Calculated properties

With HSE06 ΔSCF on r2SCAN geometries, we obtain for a Zn atom (neighbours O at 1.94, 1.99 and 2.02 Å; H at 1.65 Å; nearest metal Zn at 2.92 Å; 1.65 Å from the defect) at interstitial H (charge -1; as H on metal; nearest metals Zn at 1.7 Å, Zn at 1.7 Å, Ga at 3.3 Å, Zn at 3.5 Å and In at 3.7 Å) in low-density a-InGaZnO4 model with ρ = 5.53 g·cm⁻³ (remark: not checked against measurements; a learned potential made the glass; usually not the lowest form at this charge; without the cell's charged background, about 0.2 eV higher per unit of positive charge) a ΔBE(Zn 2p) relative to the Zn mean in the defect-free film of -0.32 eV.